Computed values

- short-circuited NiAl(110)/wurtzite ZnO(0001)/NiAl(110) capacitor, 8 cation layers thick, CsCl-type NiAl strained to match the film, abrupt interfaces, single domain: PBEsol on r²SCAN+rVV10 geometries (remark: the same calculation in r2SCAN+rVV10 missed its lab check; carriers spilled into the film in r2SCAN+rVV10, so barriers and fields reflect a pinned band edge, not the interface; includes any change in the interface's bonding) change in the electron barrier on polarization switching (pointing away from the electrode minus toward it) -0.89 eV
- a shorted capacitor of wurtzite Al0.86Sc0.14N (0001) between N-ended MoN(0001) electrodes, 8 cation planes thick, ordered alloy with zigzag chains of the rarer cation, NiAs-type MoN strained to fit the film, abrupt single-domain model: TASK on r²SCAN+rVV10 geometries (remark: the same calculation in r2SCAN+rVV10 missed its lab check; an electrode reconstructed; sensitive to spin; includes any change in the interface's bonding) change in the electron barrier on polarization switching (pointing away from the electrode minus toward it) -0.83 eV
- slab of hexagonal wurtzite Al0.86B0.14N(0001) in contact on both sides with the W-terminated surface of short-circuited WN(0001) electrodes, 8-cation-plane film, minority cations ordered in zigzag chains, NiAs-prototype WN strained to the film's in-plane lattice, single domain: r²SCAN+rVV10 (remark: this method missed its lab check; the electrode is strained by up to 5.5%; an interface reacted; includes any change in the interface's bonding) change in the electron barrier on polarization switching (pointing away from the electrode minus toward it) -0.28 eV, effective screening length -0.009 Å
- slab of hexagonal wurtzite Al0.86Sc0.14N(0001) in contact on both sides with the N-terminated surface of short-circuited WN(0001) electrodes, 8-cation-layer monodomain film, minority cations ordered in zigzag chains, sharp interfaces, NiAs-structure WN electrodes strained to the film lattice: LDA on r²SCAN+rVV10 geometries (remark: the same calculation in r2SCAN+rVV10 missed its lab check; an electrode reconstructed; includes any change in the interface's bonding) change in the electron barrier on polarization switching (pointing away from the electrode minus toward it) -0.28 eV
- PbZr0.5Ti0.5O3(001) thin-film capacitor (polar tetragonal P4mm phase) with TiN(001) electrodes at zero bias (short circuit), 17 cation planes thick, ending in (Zr,Ti)O2, ordered alloy, rock-salt TiN strained to fit the film, abrupt single-domain model: PBEsol with a finer k-mesh on r²SCAN+rVV10 geometries (remark: the same calculation in r2SCAN+rVV10 missed its lab check; the electrode is strained by up to 5.5%; carriers spilled into the film in r2SCAN+rVV10, so barriers and fields reflect a pinned band edge, not the interface; includes any change in the interface's bonding) change in the electron barrier on polarization switching (pointing away from the electrode minus toward it) 0.51 eV
- metal–ferroelectric–metal stack (P4mm PbTiO3 (001) film, RuAl (001) electrodes with Ru termination, short-circuited), 16 cation planes thick, ending in TiO2 below and PbO above, CsCl-type RuAl strained to fit the film, abrupt single-domain model, at the top electrode: LDA on r²SCAN+rVV10 geometries (remark: the same calculation in r2SCAN+rVV10 missed its lab check; the electrode is strained by up to 8.0%; carriers spilled into the film in r2SCAN+rVV10, so barriers and fields reflect a pinned band edge, not the interface; includes any change in the interface's bonding) change in the electron barrier on polarization switching (pointing away from the electrode minus toward it) -0.09 eV
- a shorted capacitor of polar (Pca21) HfO2 (001) between W(110) electrodes, 8 cation planes thick, bcc W strained to fit the film, abrupt single-domain model, polarization counted from cubic fluorite, with 1/2 H added for each outermost cation at its top interface, at the top electrode: PBEsol with a finer k-mesh on r²SCAN+rVV10 geometries (remark: the same calculation in r2SCAN+rVV10 missed its lab check; includes any change in the interface's bonding) change in the electron barrier on polarization switching (pointing away from the electrode minus toward it) -0.19 eV